Calculated properties

Q: What does rev-vdW-DF2 give for the band of the symmetric Si-C stretch of CH3 bonded to Si (one mode per cell) on amorphous SiO2 with 4.1 Si-CH3 per nm² (lateral cell size 1.5 nm²) (remark: not checked against measurements; one small patch, and a learned potential made the glass; less sure, as it couples to atoms that were held)?
A: The out-of-plane IR intensity per cell is 2.5 km/mol.